Task: estimate the DFT-PBEsol result for the Pd-Ni compound PdNi2 (P-3m1, #164).
Answer: average Fermi velocity 2.548 10⁵ m/s, electron spin polarization in an energy window around EF -77.37 %, max. atomic spin moment ms 0.736 μB and orbital magnetic moment of the most magnetic element 0.064 μB

Task: estimate the DFT-PBEsol result for BaCr2O5 (barium chromium oxide) (Pmmn, #59).
Answer: V/N 13.8 Å³ per atom

Q: What does DFT-r2SCAN give for Y5Ge3 (P63/mcm) (at 6 GPa)?
A: The density of states within about 0.4 eV of the Fermi energy is 0.503 states/eV per atom.

Q: What does SCAN+rVV10 give for the Ni-Al compound Ni8Al (I4/mmm, #139)?
A: The density of states within about 0.2 eV of the Fermi energy is 0.858 states/eV per atom, the electron spin polarization in an energy window around EF is -56.79 % and the max. atomic spin moment ms is 0.561 μB.

Q: What does DFT-r2SCAN give for A15 Nb3Au (-3.6% biaxial strain parallel to (001), zero out-of-plane strain)?
A: The density of states within about 0.2 eV of the Fermi energy is 1.276 states/eV per atom, the strain energy is 76.33 meV/atom and the mean in-plane stress (negative in compression) is -20.67 GPa.

Task: estimate the BEEF-vdW result for the Sc-Cr-Ni compound Sc2CrNi9 (P4/mmm, #123).
Answer: V/N 12.3 Å³ per atom

Q: What does PET-OMat-S (machine-learned potential) give for YFeC2 (yttrium iron carbide) (P4/nmm, #129)?
A: The V/N is 11.5 Å³ per atom.

Q: What does DFT-PBEsol give for Pb2ZnGe2O7 (P-421m)?
A: The hole eff. mass (directional harmonic avg.) is 2.615 m0.

Task: estimate the LAK result for W2Si3Ge (Amm2) (+1.2% uniaxial strain along [100]).
Answer: density of states within about 0.2 eV of the Fermi energy 0.072 states/eV per atom

Task: estimate the DFT-PBEsol result for Cd3Y4Fe2 (P2/m) (on the lattice of Mg3Y4Fe2).
Answer: density of states within about 0.2 eV of the Fermi energy 0.945 states/eV per atom, electron spin polarization in an energy window around EF -19.18 %, G_VRH 23.44 GPa, VRH-averaged elastic modulus E 60.46 GPa, max. atomic spin moment ms 1.602 μB and Poisson's ratio from the Hill-averaged bulk and shear moduli 0.290

Q: What does DFT (LDA) give for In2WO6 (indium tungsten oxide) (I-42m, #121) (remark: doubtful)?
A: The average electron effective mass is 0.44 m0.

Task: estimate the PET-OMat-S (machine-learned potential) result for Sc3PtGaAl2SnGe (Ima2, #46).
Answer: G_VRH 44.82 GPa, VRH-averaged elastic modulus E 115.4 GPa, Poisson's ratio from the Hill-averaged bulk and shear moduli 0.287, longitudinal sound velocity vl (polycrystalline) 4.891 km/s, transverse sound velocity vt of the polycrystalline aggregate 2.673 km/s and θD from elastic constants 332.8 K

Task: estimate the DFT-PBEsol result for C4H7I2NSe2 (Cc, #9) (in the C4H7I2NS2 lattice) (remark: doubtful).
Answer: average electron effective mass 3.90 m0

Task: estimate the DFT-PBEsol result for Na2AgTlF6 (R3) (-2% biaxial strain in the (11-20) plane).
Answer: calculated smallest valence-to-conduction band gap at the same k-point 0.745 eV

Task: estimate the DFT-r2SCAN result for CoTa2Ge2 (cobalt tantalum germanide) (C2/m, #12).
Answer: E_f -0.25 eV atom⁻¹

Q: What does PET-OMat-S (machine-learned potential) give for ordered Ba0.2Ca0.8Te0.6Se0.4 (Cm, #8) (+2.4% (010) biaxial strain)?
A: The V/N is 33.5 Å³ per atom.

Task: estimate the MACE-MPA-0 (machine-learned potential) result for VW (Pm-3m).
Answer: bulk modulus K 292 GPa

Task: estimate the DFT-PBEsol result for the Nb-Mo-Pt compound Nb2MoPt (P4/mmm, #123).
Answer: density of states within about 0.2 eV of the Fermi energy 0.891 states/eV per atom and average Fermi velocity 3.971 10⁵ m/s

Q: What does DFT-HSE06 give for BaLaPSe (R3m, #160)?
A: The calculated bandgap energy is 1.45 eV.

Q: What does DFT (LDA) give for Bi2PS2 (C2/m, #12) (remark: doubtful: it includes the strain energy of another functional's geometry)?
A: The E_f is -0.26 eV atom⁻¹.

Q: What does rMS-RPBEl give for the Ti-Au-In compound Ti3AuIn2 (P4/mmm, #123) (+3% biaxial strain parallel to (001), zero out-of-plane strain)?
A: The density of states within about 0.2 eV of the Fermi energy is 0.931 states/eV per atom, the strain energy is 22.46 meV/atom and the mean in-plane stress (negative in compression) is 6.597 GPa.

Task: estimate the DFT-PBEsol result for HgCd3Se2Te2 (R3m) (-2% biaxial strain in the (10-10) plane).
Answer: V/N 30.8 Å³ per atom

Q: What does DFT-PBEsol give for the Np-Mn compound NpMn2 (Fd-3m, #227) (remark: doubtful)?
A: The density of states within about 0.2 eV of the Fermi energy is 2.078 states/eV per atom, the electron spin polarization in an energy window around EF is -5.34 % and the max. atomic spin moment ms is 1.946 μB.
Measurements on NpMn2 (Laves phase, Fd-3m) find an ordered moment of 0.3 μB (polycrystal, for Np, 5 K, approximate, in applied field, neutron diffraction).

Q: What does DFT (LDA) give for Bi2Si2O7 (C2/m, #12) (-0.5% (001) biaxial strain)?
A: The average electron effective mass is 0.73 m0.

Q: What does MACE-MPA-0 (machine-learned potential) give for the Fe-Mn compound Fe2Mn5 (Immm, #71)?
A: The E_f is 0.01 eV atom⁻¹.

Q: What does DFT-r2SCAN give for Ba2Pt2Au2BiAsSn2 (Pm, #6)?
A: The calculated bandgap energy is 0.00 eV.

Q: What does rVV10 give for the Ti-Rh-Al compound TiRh2Al (Fm-3m, #225) (in the TiCo2Al lattice)?
A: The bulk modulus K is 355 GPa.

Q: What does GFN1-xTB (tight binding) give for ordered Si0.5Ge0.375Sn0.125 (Amm2, #38) (P = 1 GPa)?
A: The V/N is 23.6 Å³ per atom.

Q: What does PET-OMAD-S (machine-learned potential) give for SrPt2SnGe (strontium platinum tin germanide) (P4/nmm, #129)?
A: The E_f is -0.80 eV atom⁻¹.

Task: estimate the optB88-vdW result for ZrVTi2Si4 (Pmmm) (remark: doubtful: it includes the strain energy of another functional's geometry).
Answer: E_f -0.34 eV atom⁻¹

Task: estimate the DFT-PBEsol result for Sr3VN3 (strontium vanadium nitride) (Cmcm, #63) (remark: doubtful).
Answer: hole eff. mass (directional harmonic avg.) 1.975 m0

Q: What does r2SCAN0 give for Ba3CaGe2O8 (P-3m1)?
A: The calculated smallest valence-to-conduction band gap at the same k-point is 7.203 eV.